crystal	case	method	remark	result
gaseous InMe2(OiPr)	name: isopropoxodimethylindium	binary-encounter-Bethe (BEB) theory on G0W0 levels//ωB97X-D3(BJ)	not checked against measurements	electron-impact total ionization cross section (TICS) at 10 eV 0.171 Å²; electron-impact total ionization cross section (TICS) at 12 eV 0.906 Å²; electron-impact total ionization cross section (TICS) at 15 eV 3.04 Å²; electron-impact total ionization cross section (TICS) at 20 eV 7.90 Å²; electron-impact total ionization cross section (TICS) at 30 eV 14.8 Å²; electron-impact total ionization cross section (TICS) at 50 eV 20.6 Å²
gaseous TeCl(OiPr)	name: chloro(isopropoxo)tellurium	binary-encounter-Bethe (BEB) theory on G0W0 levels//ωB97X-D3(BJ)	not checked against measurements	electron-impact total ionization cross section (TICS) at 10 eV 0.482 Å²; electron-impact total ionization cross section (TICS) at 12 eV 1.18 Å²; electron-impact total ionization cross section (TICS) at 15 eV 3.39 Å²; electron-impact total ionization cross section (TICS) at 20 eV 7.69 Å²; electron-impact total ionization cross section (TICS) at 30 eV 13.6 Å²; electron-impact total ionization cross section (TICS) at 50 eV 18.2 Å²
gaseous Y(OEt)3	name: triethoxoyttrium	binary-encounter-Bethe (BEB) theory on Hartree-Fock orbitals with an ωB97M-V threshold	not checked against measurements	electron-impact total ionization cross section (TICS) at 10 eV 0.166 Å²; electron-impact total ionization cross section (TICS) at 12 eV 0.894 Å²; electron-impact total ionization cross section (TICS) at 15 eV 2.90 Å²; electron-impact total ionization cross section (TICS) at 20 eV 8.05 Å²; electron-impact total ionization cross section (TICS) at 30 eV 15.9 Å²; electron-impact total ionization cross section (TICS) at 50 eV 23.0 Å²
gaseous RuI3	name: ruthenium triiodide	binary-encounter-Bethe (BEB) theory on Hartree-Fock orbitals with an ωB97M-V threshold	not checked against measurements	electron-impact total ionization cross section (TICS) at 10 eV 0.151 Å²
gaseous Pt(CO)	name: carbonylplatinum	binary-encounter-Bethe (BEB) theory on G0W0 levels//ωB97X-D3(BJ)	not checked against measurements	electron-impact total ionization cross section (TICS) at 10 eV 0.341 Å²; electron-impact total ionization cross section (TICS) at 12 eV 1.34 Å²; electron-impact total ionization cross section (TICS) at 15 eV 2.79 Å²; electron-impact total ionization cross section (TICS) at 20 eV 4.96 Å²; electron-impact total ionization cross section (TICS) at 30 eV 7.91 Å²; electron-impact total ionization cross section (TICS) at 50 eV 10.2 Å²
gaseous SbI3	name: antimony triiodide	binary-encounter-Bethe (BEB) theory on G0W0 levels//ωB97X-D3(BJ)	not checked against measurements	electron-impact total ionization cross section (TICS) at 10 eV 0.424 Å²; electron-impact total ionization cross section (TICS) at 12 eV 2.95 Å²; electron-impact total ionization cross section (TICS) at 15 eV 7.51 Å²; electron-impact total ionization cross section (TICS) at 20 eV 13.1 Å²; electron-impact total ionization cross section (TICS) at 30 eV 19.1 Å²; electron-impact total ionization cross section (TICS) at 50 eV 21.8 Å²
gaseous CHBr	name: bromomethylene	binary-encounter-Bethe (BEB) theory on G0W0 levels//ωB97X-D3(BJ)	not checked against measurements; a ground state's spin is unsure	electron-impact total ionization cross section (TICS) at 10 eV 0.0547 Å²; electron-impact total ionization cross section (TICS) at 12 eV 0.361 Å²; electron-impact total ionization cross section (TICS) at 15 eV 1.27 Å²; electron-impact total ionization cross section (TICS) at 20 eV 2.89 Å²; electron-impact total ionization cross section (TICS) at 30 eV 4.96 Å²; electron-impact total ionization cross section (TICS) at 50 eV 6.46 Å²